Calculated properties

* In5AsSb4 (space group I-4), (100) surface, 20.3 Å film: PBEsol E_vac − E_CBM 3.9 eV
* RbMg4Sb3 (rubidium magnesium antimonide) (space group P4/mmm, no. 123), neutral Cu at an interstitial site (Cu_i), 32-atom cell, from the pure elements: vdW-DF3-opt2 (remark: doubtful: it includes the strain energy of another functional's geometry) defect formation energy 1.3 eV
* Sb2AsS2 (space group C2/m): vdW-DF-cx DOS near EF (about ±0.4 eV) 0.040 states/eV per atom
* As3La8PtTe4 (space group R-3m, no. 166): PBEsol DOS near EF (about ±0.4 eV) 0.599 states/eV per atom
* Hf2Co3Ge (space group P63/mmc), (10-10) surface, 12.9 Å film: r2SCAN surface energy 2.6 J/m2
* Ta5W4Pt (space group P4/mmm), (110) surface, 6.9 Å film: r2SCAN DOS near EF (about ±0.2 eV) 0.865 states/eV per atom
* Ba-Pd-Sn compound BaPd2Sn2 (space group P4/nmm, no. 129): r2SCAN+D3(BJ)-ATM formation enthalpy -0.8 eV per atom
* Cs2NiBr5 (space group I4mm): HISS average electron effective mass 1.65 m0